When triclinic Bi2MnCrO6 in P1, No. 1 is calculated with r2SCAN+U, the 3d-projected electron count per Cr site in the occupied bands is 4.1, the normalized first moment of the occupied Cr 3d projected density of states about the VBM is -2.60 eV, the 2p-projected electron count per O site in the occupied bands is 5.0 and the normalized first moment of the occupied O 2p projected density of states about the VBM is -3.64 eV.

When monoclinic C6H14N8O10S in C2/c, No. 15 is calculated with r2SCAN+rVV10, the 2p-projected electron count per C site in the occupied bands is 1.8, the normalized first moment of the occupied C 2p projected density of states about the VBM is -6.24 eV, the 1s-projected electron count per H site in the occupied bands is 0.4, the normalized first moment of the occupied H 1s projected density of states about the VBM is -8.06 eV, the 2p-projected electron count per O site in the occupied bands is 4.8 and the normalized first moment of the occupied O 2p projected density of states about the VBM is -3.58 eV.

When hexagonal SrPd6Ge4 in P-6m2, No. 187 is calculated with r²SCAN, the 4d-projected electron count per Pd site in the occupied bands is 9.3, the occupied Pd 4d band center relative to the Fermi level is -3.66 eV, the 4s-projected electron count per Ge site in the occupied bands is 1.5, the occupied Ge 4s band center relative to the Fermi level is -9.15 eV, the 4p-projected electron count per Ge site in the occupied bands is 2.8 and the occupied Ge 4p band center relative to the Fermi level is -3.91 eV.

We ran r2SCAN+U+rVV10 on monoclinic CsZnVCl6 in C2, No. 5 and found that its 5p-projected electron count per Cs site in the occupied bands is 6.0, its normalized first moment of the occupied Cs 5p projected density of states about the VBM is -6.85 eV, its 3d-projected electron count per Zn site in the occupied bands is 10, its normalized first moment of the occupied Zn 3d projected density of states about the VBM is -5.51 eV, its 3d-projected electron count per V site in the occupied bands is 3.4 and its normalized first moment of the occupied V 3d projected density of states about the VBM is -1.75 eV.

We ran r²SCAN on tetragonal MgAg2Sb in I4/mmm, No. 139 and found that its 4d-projected electron count per Ag site in the occupied bands is 9.9, its occupied Ag 4d band center relative to the Fermi level is -5.22 eV, its 5s-projected electron count per Sb site in the occupied bands is 1.8, its occupied Sb 5s band center relative to the Fermi level is -9.63 eV, its 5p-projected electron count per Sb site in the occupied bands is 4.3 and its occupied Sb 5p band center relative to the Fermi level is -3.47 eV.

We ran r2SCAN+rVV10 on monoclinic CdAtBr in P21/m, No. 11 and found that its 4d-projected electron count per Cd site in the occupied bands is 10, its normalized first moment of the occupied Cd 4d projected density of states about the VBM is -8.19 eV, its 6p-projected electron count per At site in the occupied bands is 5.5, its normalized first moment of the occupied At 6p projected density of states about the VBM is -1.68 eV, its 4p-projected electron count per Br site in the occupied bands is 5.6 and its normalized first moment of the occupied Br 4p projected density of states about the VBM is -2.62 eV.

We ran r²SCAN on hexagonal Y3PdPtAgIn3 in P-6, No. 174 and found that its 4d-projected electron count per Y site in the occupied bands is 2.0, its occupied Y 4d band center relative to the Fermi level is -2.35 eV, its 4d-projected electron count per Pd site in the occupied bands is 9.3, its occupied Pd 4d band center relative to the Fermi level is -3.19 eV, its 5d-projected electron count per Pt site in the occupied bands is 9.0 and its occupied Pt 5d band center relative to the Fermi level is -3.43 eV.

We ran r2SCAN+rVV10 on monoclinic Ge2AsTe6 in C2/c, No. 15 and found that its 4p-projected electron count per As site in the occupied bands is 3.1, its occupied As 4p band center relative to the Fermi level is -4.02 eV, its 5s-projected electron count per Te site in the occupied bands is 1.9, its occupied Te 5s band center relative to the Fermi level is -11.19 eV, its 5p-projected electron count per Te site in the occupied bands is 4.0 and its occupied Te 5p band center relative to the Fermi level is -2.86 eV.

We ran r²SCAN on MgAl11 in P6/mmm and found that its 3p-projected electron count per Al site in the occupied bands is 2.1 and its occupied Al 3p band center relative to the Fermi level is -4.29 eV.

When tetragonal ScFe2Pd9 in P4/mmm, No. 123 is calculated with r²SCAN, the 3d-projected electron count per Sc site in the occupied bands is 1.7, the occupied Sc 3d band center relative to the Fermi level is -2.67 eV, the 3d-projected electron count per Fe site in the occupied bands is 6.3, the occupied Fe 3d band center relative to the Fermi level is -4.09 eV, the 4d-projected electron count per Pd site in the occupied bands is 9.3 and the occupied Pd 4d band center relative to the Fermi level is -2.88 eV.

We ran r2SCAN+rVV10 on C6H9GdO9 in P21 and found that its 2p-projected electron count per C site in the occupied bands is 2.2, its normalized first moment of the occupied C 2p projected density of states about the VBM is -5.28 eV, its 2p-projected electron count per O site in the occupied bands is 4.6 and its normalized first moment of the occupied O 2p projected density of states about the VBM is -3.25 eV.

We ran r²SCAN on RhBe in Pm-3m and found that its 4d-projected electron count per Rh site in the occupied bands is 8.2 and its occupied Rh 4d band center relative to the Fermi level is -2.50 eV.

We ran r²SCAN on monoclinic Y3Co2In3 in C2/m, No. 12 and found that its 5p-projected electron count per In site in the occupied bands is 2.4 and its occupied In 5p band center relative to the Fermi level is -2.39 eV.

When CuIr2O6 in P42/mnm is calculated with r2SCAN+U, the 3d-projected electron count per Cu site in the occupied bands is 9.1, the occupied Cu 3d band center relative to the Fermi level is -4.21 eV, the 5d-projected electron count per Ir site in the occupied bands is 6.4, the occupied Ir 5d band center relative to the Fermi level is -4.26 eV, the 2p-projected electron count per O site in the occupied bands is 4.9 and the occupied O 2p band center relative to the Fermi level is -4.68 eV.

When MnFe2Sn3 in Cmmm is calculated with r²SCAN, the 3d-projected electron count per Mn site in the occupied bands is 5.8, the occupied Mn 3d band center relative to the Fermi level is -2.64 eV, the 3d-projected electron count per Fe site in the occupied bands is 6.8, the occupied Fe 3d band center relative to the Fermi level is -2.63 eV, the 5s-projected electron count per Sn site in the occupied bands is 1.5 and the occupied Sn 5s band center relative to the Fermi level is -7.90 eV.

We ran r²SCAN on tetragonal LaZn2AlGe in P4/nmm, No. 129 and found that its 3p-projected electron count per Al site in the occupied bands is 2.6, its occupied Al 3p band center relative to the Fermi level is -3.34 eV, its 4s-projected electron count per Ge site in the occupied bands is 1.5, its occupied Ge 4s band center relative to the Fermi level is -9.31 eV, its 4p-projected electron count per Ge site in the occupied bands is 3.6 and its occupied Ge 4p band center relative to the Fermi level is -3.31 eV.

When Sm2As4O9 in P-1 is calculated with r²SCAN, the 5d-projected electron count per Sm site in the occupied bands is 1.1, the normalized first moment of the occupied Sm 5d projected density of states about the VBM is -3.45 eV, the 4s-projected electron count per As site in the occupied bands is 1.3, the normalized first moment of the occupied As 4s projected density of states about the VBM is -6.92 eV, the 4p-projected electron count per As site in the occupied bands is 1.8 and the normalized first moment of the occupied As 4p projected density of states about the VBM is -3.80 eV.

When orthorhombic Ba2AuPaS5 in Cmc21, No. 36 is calculated with r2SCAN+rVV10, the 5p-projected electron count per Ba site in the occupied bands is 6.0, the normalized first moment of the occupied Ba 5p projected density of states about the VBM is -12.81 eV, the 5d-projected electron count per Au site in the occupied bands is 9.6, the normalized first moment of the occupied Au 5d projected density of states about the VBM is -3.67 eV, the 6d-projected electron count per Pa site in the occupied bands is 2.8 and the 5f-projected electron count per Pa site in the occupied bands is 1.7.

We ran r2SCAN+rVV10 on C15H11IO2S in P-1 and found that its 3p-projected electron count per S site in the occupied bands is 2.8, its normalized first moment of the occupied S 3p projected density of states about the VBM is -5.23 eV, its 5p-projected electron count per I site in the occupied bands is 4.9 and its normalized first moment of the occupied I 5p projected density of states about the VBM is -1.59 eV.

We ran r²SCAN on La3W2N6 in I4/mmm and found that its 2p-projected electron count per N site in the occupied bands is 4.0 and its occupied N 2p band center relative to the Fermi level is -4.40 eV.

When monoclinic Ca2ScPt2 in C2/c, No. 15 is calculated with r²SCAN, the 3d-projected electron count per Sc site in the occupied bands is 1.8, the occupied Sc 3d band center relative to the Fermi level is -2.38 eV, the 5d-projected electron count per Pt site in the occupied bands is 9.3 and the occupied Pt 5d band center relative to the Fermi level is -3.48 eV.

We ran r2SCAN+U on monoclinic BaNpO2(PO4)·H2O in P21/c, No. 14 and found that its 1s-projected electron count per H site in the occupied bands is 0.3, its normalized first moment of the occupied H 1s projected density of states about the VBM is -7.75 eV, its 3p-projected electron count per P site in the occupied bands is 1.1, its normalized first moment of the occupied P 3p projected density of states about the VBM is -5.79 eV, its 2p-projected electron count per O site in the occupied bands is 4.9 and its normalized first moment of the occupied O 2p projected density of states about the VBM is -3.45 eV.

When MgZr2In3 in Cmmm is calculated with r²SCAN, the 4d-projected electron count per Zr site in the occupied bands is 3.3, the occupied Zr 4d band center relative to the Fermi level is -1.69 eV, the 5s-projected electron count per In site in the occupied bands is 1.1, the occupied In 5s band center relative to the Fermi level is -6.03 eV, the 5p-projected electron count per In site in the occupied bands is 2.4 and the occupied In 5p band center relative to the Fermi level is -2.91 eV.

When CsHg2Cl4 in P-1 is calculated with r2SCAN+rVV10, the 5p-projected electron count per Cs site in the occupied bands is 6.0, the normalized first moment of the occupied Cs 5p projected density of states about the VBM is -6.97 eV, the 5d-projected electron count per Hg site in the occupied bands is 9.9, the normalized first moment of the occupied Hg 5d projected density of states about the VBM is -5.74 eV, the 3p-projected electron count per Cl site in the occupied bands is 5.6 and the normalized first moment of the occupied Cl 3p projected density of states about the VBM is -2.12 eV.